Computed values

trogtalite (CoSe2), +2% [111] uniaxial strain
functional: PET-MAD-S 1.6 (machine-learned potential)
E(ε) − E(0): 2.664 meV/atom
uniaxial stress σ (positive in tension): 2.613 GPa

SiSe2 in P4_2/mnm
functional: PBEsol
E_form: -0.12 eV atom⁻¹
experiment: SiSe2 (phase not stated): formation enthalpy = -177.6 kJ/mol (single crystal, 298.15 K, fluorine combustion calorimetry)